At the optB88-vdW//rev-vdW-DF2 level, HCOO adsorbed on Rh(111) precovered with 3.0 PF3 per nm² (1.01 nm² cell) (remark: the same calculation in rev-vdW-DF2 missed its lab check on clean surfaces) shows a formation energy relative to H<sub>2</sub>O(g), CH<sub>4</sub>(g) and H<sub>2</sub>(g) of 0.89 eV and a change in E<sub>ads</sub> with respect to the pristine surface (positive = less strongly bound) of -0.09 eV.

At the DFT (r2SCAN) level, the O_C defect near the polar-face SiO<sub>2</sub>/4H-SiC interface (0.5 Å into the 4H-SiC from interface 1, the Si face, (0001), of 4H-SiC against SiO2, at a site bonded to 4 Si, Fermi level at the VBM of 4H-SiC, against O2 molecules and graphite) (remark: one site in one model; not checked against measurements) shows a defect formation energy in charge state +2 of -3.33 eV and a defect formation energy in charge state 0 of -0.64 eV.

At the hybrid DFT (HSE06) level, a Ga vacancy near the interface of Si3N4 on the polar faces of Al0.25Ga0.75N (0.7 Å into the Al0.25Ga0.75N from interface 1, the metal face, (0001), of Al0.25Ga0.75N against Si3N4, at a site bonded to 4 N, Fermi level at the VBM of Al0.25Ga0.75N, against α-Ga) (remark: one site in one model; a hybrid's energy for a metal is a doubtful reference; not checked against measurements) shows a defect formation energy in charge state 0 of 7.66 eV, a defect formation energy in charge state -1 of 9.34 eV, a defect formation energy in charge state -2 of 11.62 eV and a defect formation energy in charge state -3 of 14.45 eV.

At the r2SCAN+rVV10//rev-vdW-DF2 level, atomic O adsorbed on Al/Rh-terminated RhAl(110) precovered with 8.9 O per nm² (1.01 nm² cell) (remark: the same calculation in rev-vdW-DF2 missed its lab check on clean surfaces; the surface itself rearranges; the layer rearranges into a higher form than its reference, and a lower one may exist; may include a further rebuilding of the surface) shows a formation energy with H<sub>2</sub>O(g) and H<sub>2</sub>(g) as reference states of -0.30 eV and a change in E<sub>ads</sub> with respect to the pristine surface (positive = less strongly bound) of 0.29 eV.

According to rev-vdW-DF2, atomic H adsorbed on Al-terminated γ-TiAl(110) precovered with 10.2 CH3 per nm² (1.37 nm² cell) (remark: this method missed its lab check on clean surfaces; the surface itself rearranges; the layer rearranges into a lower form than its reference; may include a further rebuilding of the surface) has a ΔE<sub>f</sub> (vs. H<sub>2</sub>(g)) of -0.78 eV and a change in E<sub>ads</sub> with respect to the pristine surface (positive = less strongly bound) of -0.21 eV.

At the DFT (r2SCAN) level, Hf on Si's site near the interface of monoclinic HfO2(001) on amorphous SiO2 (1.6 Å into the amorphous SiO2 from interface 2, at a site bonded to 4 O, Fermi level at the VBM of monoclinic HfO2, against hcp Hf and Si) (remark: one site in one model; includes a wider rearrangement of the stack; not converged with the cell's size; not checked against measurements) shows a defect formation energy in charge state -2 of 9.53 eV.

At the RPBE//rev-vdW-DF2 level, SiH<sub>2</sub>Cl on Si-terminated tetragonal MoSi<sub>2</sub>(112) with 16.9 preadsorbed F atoms per nm² (1.24 nm² cell) (remark: the same calculation in rev-vdW-DF2 missed its lab check on clean surfaces; the surface itself rearranges; the layer rearranges into a higher form than its reference, and a lower one may exist; the layer has a lower arrangement that the search missed; may include a further rebuilding of the surface) shows a formation energy relative to SiH<sub>4</sub>(g), HCl(g) and H<sub>2</sub>(g) of 0.73 eV.

At the optB88-vdW//rev-vdW-DF2 level, SiH<sub>3</sub>SiHSiH<sub>2</sub>* on Co/Si-terminated CoSi<sub>2</sub>(110) (remark: the same calculation in rev-vdW-DF2 missed its lab check; some starts fell apart, so it may be short-lived) shows a formation energy with SiH<sub>4</sub>(g) and H<sub>2</sub>(g) as reference states of -1.51 eV.

At the optB88-vdW//rev-vdW-DF2 level, Al(N(CH3)2)(C2H5) adsorbed on Al-terminated D023-ZrAl3(110) (remark: the same calculation in rev-vdW-DF2 missed its lab check) shows an E<sub>form</sub> using solid Al and CH<sub>4</sub>, NH<sub>3</sub> and H<sub>2</sub> gases as references of 1.00 eV.

According to DD-PBE0, a single added water, H₂O or 2OH, in amorphous Ga–Zn–O (Ga:Zn = 5:1 at.) (mean over sites beside voids, Fermi level at the conduction band minimum, against water vapour) (remark: a learned potential made the glass; not checked against measurements, and a related check on crystals missed; without dispersion) has a defect formation energy in charge state 0, two-hydroxyl configuration of -0.34 eV and an E<sub>f</sub> for the molecularly incorporated configuration, charge 0 of -0.33 eV.

According to RPBE//rev-vdW-DF2, SiClI2 adsorbed on Ni/Si-terminated NiSi(010) (axes b < a < c) (remark: the same calculation in rev-vdW-DF2 missed its lab check) has a ΔE<sub>form</sub> (ref. HCl(g), SiH<sub>4</sub>(g), HI(g), H<sub>2</sub>(g)) of -2.33 eV.

According to optB88-vdW//rev-vdW-DF2, Al(CH<sub>3</sub>)<sub>2</sub> on CH<sub>3</sub>CH(CH<sub>3</sub>)O-covered, Al-terminated Al<sub>3</sub>Ti(110) (CH<sub>3</sub>CH(CH<sub>3</sub>)O coverage 3.6 nm⁻²) (1.4 nm² cell) (remark: the same calculation in rev-vdW-DF2 missed its lab check on clean surfaces; the layer rearranges into a higher form than its reference, and a lower one may exist; an adsorbed state may be short-lived) has a formation energy relative to Al(s), CH<sub>4</sub>(g) and H<sub>2</sub>(g) of 0.40 eV and a change in E<sub>ads</sub> with respect to the pristine surface (positive = less strongly bound) of 0.06 eV.

At the hybrid DFT (HSE06) level, a gallium vacancy near the interface of HfO<sub>2</sub> with the (0001) surface of GaN (6.1 Å into the GaN from interface 1, the Ga face, (0001), of GaN against HfO2, at a site bonded to 4 N, Fermi level at the VBM of GaN, against α-Ga) (remark: one site in one model; a broken-symmetry spin state; a hybrid's energy for a metal is a doubtful reference; not checked against measurements) shows a defect formation energy in charge state +1 of 7.13 eV.

According to HISS, O_i near the amorphous-Al<sub>2</sub>O<sub>3</sub>/β-Ga<sub>2</sub>O<sub>3</sub>(-201) heterointerface (0.7 Å into the β-Ga2O3 from interface 1, bonded to 3 Ga at charge +1, bonded to 3 Ga at charge -2, Fermi level at the VBM of β-Ga2O3, against O2 molecules) (remark: one site in one model; not converged with the cell's size; its depth differs with its charge; not checked against measurements) has a defect formation energy in charge state -2 of 9.98 eV.

According to rev-vdW-DF2, HfBr* on Hf/N-terminated HfN(100) (remark: this method missed its lab check) has a formation energy relative to Hf(s), HBr(g) and H<sub>2</sub>(g) of -0.84 eV.

According to DFT (r2SCAN), indium interstitial near the heterointerface of an amorphous Al<sub>2</sub>O<sub>3</sub> film on amorphous InGaZn<sub>4</sub>O<sub>7</sub> (6.4 Å into the amorphous InGaZn4O7 from interface 1, bonded to 5 O at charge +3, Fermi level at the VBM of amorphous InGaZn4O7, against tetragonal In) (remark: one site in one model; includes a wider rearrangement of the stack; the defect moves or rebonds away from this site; not converged with the cell's size; not checked against measurements) has a defect formation energy in charge state +3 of -3.93 eV.

According to HISS, an interstitial H atom near the interface of a SiO<sub>2</sub> layer on Si(001) (2.7 Å into the amorphous SiO2 from interface 1, bonded to 1 O at charge +1, bonded to 1 Si at charge -1, Fermi level at the VBM of Si, against H2 molecules) (remark: one site in one model; its depth differs with its charge; not checked against measurements) has a defect formation energy in charge state +1 of 0.85 eV.

According to rev-vdW-DF2, atomic H adsorbed on Al-terminated RuAl(100) precovered with 22.3 O per nm² (1.07 nm² cell) (remark: this method missed its lab check on clean surfaces; the surface itself rearranges; may include a further rebuilding of the surface) has a ΔE<sub>f</sub> (vs. H<sub>2</sub>(g)) of -0.02 eV.

At the rev-vdW-DF2 level, the BH adsorbate on Ir(100) (remark: this method missed its lab check) shows a formation energy with BH<sub>3</sub>(g) and H<sub>2</sub>(g) as reference states of -2.65 eV.

According to HISS, V_O near the a-SiO<sub>2</sub>/β-Ga<sub>2</sub>O<sub>3</sub>(010) interface (5.8 Å into the amorphous SiO2 from interface 1, at a site bonded to 2 Si, Fermi level at the VBM of β-Ga2O3, against O2 molecules) (remark: one site in one model; includes a wider rearrangement of the stack; not converged with the cell's size; not checked against measurements) has a defect formation energy in charge state +2 of -0.22 eV.

According to r2SCAN+rVV10//rev-vdW-DF2, WO on Si-terminated tetragonal WSi<sub>2</sub>(112) with 12.1 preadsorbed O atoms per nm² (1.24 nm² cell) (remark: the same calculation in rev-vdW-DF2 missed its lab check on clean surfaces; the surface itself rearranges; the layer rearranges into a higher form than its reference, and a lower one may exist; may include a further rebuilding of the surface) has a formation energy relative to W(s), H<sub>2</sub>O(g) and H<sub>2</sub>(g) of 1.48 eV and a change in E<sub>ads</sub> with respect to the pristine surface (positive = less strongly bound) of 1.85 eV.

According to RPBE//rev-vdW-DF2, the CH<sub>3</sub>C(CH<sub>2</sub>)O adsorbate on W(110) (remark: the same calculation in rev-vdW-DF2 missed its lab check) has a formation energy relative to CH<sub>4</sub>(g), H<sub>2</sub>O(g) and H<sub>2</sub>(g) of 2.42 eV.

At the DFT (r2SCAN) level, a vacant O site near the interface of orthorhombic-phase HfO<sub>2</sub>(100) on amorphous Al<sub>2</sub>O<sub>3</sub> (4.2 Å into the amorphous Al2O3 from interface 1, at a site bonded to 3 Al, Fermi level at the VBM of orthorhombic HfO2, against O2 molecules) (remark: one site in one model; not converged with the cell's size; a lower structure may be missing; not checked against measurements) shows a defect formation energy in charge state +2 of 0.78 eV.

At the HISS level, Zn on Al's site near the interface of amorphous Al2O3 on amorphous InGa3Zn2O8 (5.2 Å into the amorphous Al2O3 from interface 1, at a site bonded to 6 O, Fermi level at the VBM of amorphous InGa3Zn2O8, against hcp Zn and fcc Al) (remark: one site in one model; a hybrid's energy for a metal is a doubtful reference; not checked against measurements) shows a defect formation energy in charge state 0 of 6.59 eV and a defect formation energy in charge state -1 of 8.49 eV.